First-principles data

Compound, System, Method, Average chromium–carbon bond length [angstrom], Shortest non-bonded O...H distance between molecules [angstrom], Shortest non-bonded F...C distance between molecules [angstrom], Shortest non-bonded O...C distance between molecules [angstrom], Shortest non-bonded Cr...F distance between molecules [angstrom]
solid Cr(C2HF2N)(CO)5 (C2HF2N has SMILES [C-]#[N+]C(F)F), "molecular crystal, space group P-1, 2 formula units per primitive cell", rev-vdW-DF2, 1.897, 2.34, 3.11, 3.16, 3.92